Computed values

## AcAgOSe in P4/nmm, +1.5% biaxial (110) strain at constant perpendicular cell length
HISS results
calculated band gap: 2.3 eV